Formula, Symmetry, System, Theory, Remark, Result
CdS (cadmium(II) sulfide), F-43m, "decohesion between adjacent (111) planes, cleaved between atomic layers 2.54 Å apart, one surface Cd-terminated and the other S-terminated", HSE06 on r2SCAN geometries, not checked against measurements; may depend on the slab's thickness, relaxed work of separation W_sep in the 1×1 surface cell (both surfaces combined) 2.36 J/m2
Fe, Im-3m, "cleavage through a sheet of interstitial H in the (110) plane, 4.55 H per nm² or 1 per 4 primitive cells of the plane, neutral cell, cut between atomic planes 1.97 Å apart", r2SCAN+rVV10 on rescaled PBEsol geometries, not checked against measurements, relaxed cleavage energy (sum over both faces) 5.09 J/m2
CaO, Fm-3m, "cleavage on the (211) plane, cut between atomic planes 0.98 Å apart, with Ca and O outermost on both sides", r2SCAN, not checked against measurements, relaxed work of separation W_sep in the 1×1 surface cell (both surfaces combined) 4.05 J/m2; sum of the unrelaxed surface energies of the two cleavage faces (γ1 + γ2) 6.33 J/m2; ideal cleavage strength (rigid separation) 30.6 GPa; opening δ at σ_max 0.8 Å; unrelaxed work of separation per bond broken 1.39 eV
TaAl3 (tantalum trialuminide), I4/mmm, "decohesion between adjacent (101) planes, D0₂₂, cleaved between planes 0.87 Å apart, Al-terminated on both sides", r2SCAN, not checked against measurements; r2SCAN probably overstates the clean faces' magnetism, relaxed work of separation W_sep in the 1×1 surface cell (both surfaces combined) 4.60 J/m2; sum of the unrelaxed surface energies of the two cleavage faces (γ1 + γ2) 4.68 J/m2; ideal cleavage strength (rigid separation) 28.5 GPa; opening δ at σ_max 0.64 Å; unrelaxed work of separation per bond broken 0.52 eV
HfN, Fm-3m, "cleavage on the (111) plane, cut between atomic planes 1.31 Å apart, with N outermost on one side and Hf on the other", RPBE on rescaled r2SCAN geometries, not checked against measurements; may be of another magnetic state, relaxed work of separation W_sep in the 1×1 surface cell (both surfaces combined) 4.46 J/m2; sum of the unrelaxed surface energies of the two cleavage faces (γ1 + γ2) 7.95 J/m2; rigid-block cohesive strength estimated at the separation of maximum traction in r2SCAN 48.9 GPa
WS2, P63/mmc, "cleavage on the (0001) plane, 2H polytype, cut between atomic planes 3.12 Å apart, with S outermost on both sides", r2SCAN+rVV10, not checked against measurements, relaxed work of separation W_sep in the 1×1 surface cell (both surfaces combined) 0.397 J/m2; sum of the unrelaxed surface energies of the two cleavage faces (γ1 + γ2) 0.397 J/m2; ideal cleavage strength (rigid separation) 1.85 GPa; opening δ at σ_max 0.6 Å
HfSi2 (hafnium disilicide), Cmcm, "decohesion between adjacent (100) planes, C49 phase with c < a < b, cleaved so that one atomic plane's atoms go partly to each side, leaving 1 Hf and 1 Si per cell on top of one surface and 1 Hf and 3 Si per cell on the other", PBEsol on rescaled r2SCAN geometries, not checked against measurements; may be of another magnetic state, relaxed work of separation W_sep in the 1×1 surface cell (both surfaces combined) 4.24 J/m2
AlN (aluminum nitride), F-43m, "decohesion between adjacent (110) planes, cleavage across an interplanar gap of 1.54 Å, exposing Al and N atoms on each side", r2SCAN+rVV10 on r2SCAN geometries, not checked against measurements, relaxed work of separation W_sep in the 1×1 surface cell (both surfaces combined) 5.48 J/m2; sum of the unrelaxed surface energies of the two cleavage faces (γ1 + γ2) 6.66 J/m2; rigid-block cohesive strength estimated at the separation of maximum traction in r2SCAN 46.6 GPa
Ru (ruthenium metal), P63/mmc, "decohesion at a (0001) layer of silver atoms substituting for ruthenium, Γ_Ag = 3.95 nm⁻² (1 per 4 primitive 2D cells), cell charge q = 0, cleaved between atomic planes spaced by 2.13 Å", r2SCAN, not checked against measurements, relaxed cleavage energy (sum over both faces) 4.62 J/m2
Rh (metallic rhodium), Fm-3m, "decohesion at a (111) layer of hafnium atoms substituting for rhodium, Γ_Hf = 4.0 nm⁻² (1 per 4 primitive 2D cells), cell charge q = 0, cleaved between atomic planes spaced by 2.19 Å", PBEsol on rescaled r2SCAN geometries, not checked against measurements; may be of another magnetic state, relaxed cleavage energy (sum over both faces) 4.87 J/m2